Calculations on the vacancy–Ba complex (v_O–Ba_Hf) in monoclinic HfO2 (charge +1, spin 1/2, on the O site with 3 Hf at a mean 2.08 Å, about C1 symmetry, nucleus: Hf with 7 O at 2.01 to 2.27 Å, 4.07 Å from the atom with the most spin) with hybrid DFT (HSE06) (remark: this charge is never the stable one; the isotropic part lacks core polarization) yield a principal ¹⁷⁷Hf hyperfine value (smallest in size) of 2.90 MHz, a principal ¹⁷⁷Hf hyperfine value (middle in size) of 3.08 MHz and a principal ¹⁷⁷Hf hyperfine value (largest in size) of 6.31 MHz.